DFT results

When an In atom (with a share of the trapped electrons; neighbours O at 2.06, 2.15 and 2.63 Å; nearest metal In at 2.83 Å; 3.51 Å from the defect) at an O vacancy holding one H (charge -1; as H on metal; the missing O was bonded to 2 In, 1 Ga and 1 Zn; nearest metals Ga at 1.8 Å, Zn at 1.9 Å, In at 2.3 Å, In at 3.5 Å and In at 3.6 Å) in a-InGaZnO4 (cooling rate 270 K/ps) is calculated with r2SCAN (remark: such values missed their lab check, which had only other elements; a learned potential made the glass; metals trap two of the electrons, and in HSE06 such forms are almost never as stable as charge +1; includes a lasting rearrangement of the glass), the nuclear quadrupole interaction constant C_Q(¹¹⁵In) is 434 MHz and the EFG asymmetry parameter η is 0.73.